RPBE//rev-vdW-DF2 run on dissociation of adsorbed C₂H₅ into adsorbed C₂H₄ and H on the Al/Ru-terminated RuAl(110) surface (remark: not checked against measurements) finished: reaction energy E_rxn, non-interacting separate adsorbates = -0.42 eV
optB88-vdW//rev-vdW-DF2 run on CH₃CH₂OH* → CH₃CHOH* + H* on Ir(111) at a MeCp precoverage of 1.9 nm⁻², slab area 1.61 × 10⁻¹⁴ cm² per cell (remark: not checked against measurements) finished: reaction energy E_rxn, non-interacting separate adsorbates = -0.13 eV